First-principles data

formula & symmetry & case & functional & remark & result & experimental value \\
\hline
orthorhombic In₃NP₂(110) & Cmc2₁, orthorhombic & thickness t = 3.8 Å & PBEsol & - & calculated Eg^dir 1.975 eV & - \\
orthorhombic V₅Si & Cmmm, orthorhombic & - & r²SCAN+D3(BJ) & - & DOS near EF (about ±0.2 eV) 0.828 states/eV per atom & - \\
monoclinic Hf₂TiN₂ & C2/m, monoclinic & - & PBEsol & - & DOS near EF (about ±0.4 eV) 0.447 states/eV per atom & - \\
monoclinic SrAl₄O₇ & C2/c, monoclinic & Ni(Al) (site 1 of 2), sublattice concentration 1/8 & M05-2X & - & calculated largest spacing between adjacent energy levels near the Fermi level 6.804 eV; calculated E_LUMO − E_HOMO 6.804 eV; M_tot per cell 3 μ_B; largest atomic spin magnetic moment 2.271 μ_B & SrAl4O7 (C2/c): optical gap 5.11 eV (powder, doped with 15% Dy3+, combustion synthesis, UV absorption) \\
Co2P2O7 & P21/c & neutral O vacancy (site 1 of 4), 44-atom cell & HSE06 & not the ground state & calculated largest spacing between adjacent energy levels near the Fermi level 4.410 eV; calculated E_LUMO − E_HOMO 4.410 eV; M_tot per cell 24 μ_B; largest atomic spin magnetic moment 2.733 μ_B & - \\
monoclinic MgSnPb₃Se₅ & Cm, monoclinic & - & r2SCAN & - & volume per atom 27.4 Å^3/atom & - \\
Ba2CoSi2O7 & C2/c & neutral Ba vacancy, 24-atom cell, from the pure elements & r²SCAN+rVV10 & - & formation energy 7.77 eV & - \\
trigonal Ga₄NP₂As & P3m1, trigonal & Gaᵢ⁰, 32-atom cell, μi = μi(pure element) & PBEsol & doubtful: a reported test of magnetic order or of stability may not show what is said of it & formation energy 0.88 eV & - \\
tetragonal BaAgSF(100) & P4/nmm, tetragonal & thickness t = 4.2 Å & PBEsol & - & specific surface energy 0.62 J/m² & - \\
Ga2Ti2O7 & P21/c & (010) surface, 14.7 Å film & HSEsol & - & E_vac − E_CBM 3.61 eV & - \\
cubic RbKCl₂(110) & Fm3̄m, cubic & thickness t = 8.1 Å & r2SCAN & - & valence band maximum below the vacuum level 5.76 eV & - \\
Mg3Rh3Bi & R-3m & Ge substituting for Bi, 1 in 4 & HSE06 & - & DOS near EF (about ±0.4 eV) 0.293 states/eV per atom & - \\
hexagonal Y₂ScGa₆(101̄0) & P6/mmm, hexagonal & thickness t = 12.7 Å & MACE-MPA-0 (machine-learned potential) & - & specific surface energy 1.16 J/m² & - \\
rhombohedral NaSrPb₃B₃N₆ & R3̄m, rhombohedral & - & HSE06 & - & ΔHf -0.28 eV per atom & - \\
WTe2 & - & Bi substituting for Te in a sheet, 1 in 24 & MACE-MPA-0 (machine-learned potential) & - & substitution energy E_sub 0.85 eV & - \\
triclinic K₃ScH₄F₂ & P1̄, triclinic & - & LDA & - & conduction-band effective mass 1.30 mₑ & - \\